Calculated properties

Pd7B4 in C2/c, (20-1) surface; DFT-r2SCAN; surface energy per unit area: 1.51 J/m^2